compound & system & theory & remark & Hf 4f7/2 BE shift from Hf with 4 bonded I neighbors in HfI4 vapor [eV] \\
\hline
F-terminated m-HfO2(-111) (18.3 F nm⁻²) & Hf atom (in HfI3; bonded to 3 I, and to 3 F of the surface) of reacted HfI4 (split into HfI3 (on F) and I (on Hf)), adsorbate coverage of 0.76 per nm² & HSE06 ΔSCF on r2SCAN+rVV10 geometries & not checked against measurements; the surface is metastable, as it has a lower form; other products may be lower; less sure for a transition metal in a compound & -0.17 \\